First-principles data

monoclinic AgInSeS (space group Cc, #9)
functional: r²SCAN+rVV10
electron density of states mass: 0.10 m_e
effective density of conduction states at 300 K: 8.5e+17 per cm³
distance to the next conduction band: 2.12 eV
hole mass: 0.62 m_e
hole density of states mass: 0.72 m_e
effective density of valence states at 300 K: 1.5e+19 per cm³

tetragonal SrMgBiF (space group P4/nmm, #129)
functional: r²SCAN+rVV10
electron density of states mass: 0.34 m_e
effective density of conduction states at 300 K: 5.1e+18 per cm³
distance to the next conduction band: 0.54 eV
hole mass: 0.47 m_e
hole density of states mass: 4.8 m_e
effective density of valence states at 300 K: 2.6e+20 per cm³

Ag2InGaSe4 (space group I-4)
functional: r²SCAN+rVV10
electron density of states mass: 0.086 m_e
effective density of conduction states at 300 K: 6.3e+17 per cm³
distance to the next conduction band: 2.06 eV
hole mass: 0.62 m_e
hole density of states mass: 0.78 m_e
effective density of valence states at 300 K: 1.7e+19 per cm³

triclinic Mn₃V₂Si₃O₁₂ (space group P1̄, #2)
functional: r²SCAN+U
electron density of states mass: 6.7 m_e
effective density of conduction states at 300 K: 4.3e+20 per cm³
distance to the next conduction band of its spin: 0.00 eV
distance to the conduction bottom of the other spin: 1.28 eV
hole mass: 6.2 m_e
hole density of states mass: 2.9 m_e

orthorhombic V₅O₄(BO₃)₂ (space group P2₁2₁2, #18)
functional: r²SCAN+U
electron density of states mass: 8.0 m_e
effective density of conduction states at 300 K: 5.6e+20 per cm³
distance to the next conduction band of its spin: 0.00 eV
hole density of states mass: 19 m_e
effective density of valence states at 300 K: 2.2e+21 per cm³
distance to the next valence band of its spin: 0.00 eV

hexagonal Rb₃Ru₂Cl₉ (space group P6₃/mmc, #194)
functional: r²SCAN+rVV10
electron density of states mass: 5.4 m_e
effective density of conduction states at 300 K: 3.2e+20 per cm³
distance to the next conduction band: 0.00 eV
hole mass: 5.4 m_e
hole density of states mass: 7.9 m_e
effective density of valence states at 300 K: 5.5e+20 per cm³

triclinic Ti₅O₉ (space group P1̄, #2)
functional: r²SCAN+U
electron density of states mass: 14 m_e
effective density of conduction states at 300 K: 1.3e+21 per cm³
distance to the next conduction band of its spin: 0.00 eV
hole mass: 37 m_e
hole density of states mass: 11 m_e
effective density of valence states at 300 K: 8.9e+20 per cm³

C11H11CdN3O8 (space group P-1)
functional: r²SCAN+rVV10
electron density of states mass: 14 m_e
effective density of conduction states at 300 K: 1.2e+21 per cm³
distance to the next conduction band: 0.00 eV
hole mass: 28 m_e
hole density of states mass: 12 m_e
effective density of valence states at 300 K: 1.1e+21 per cm³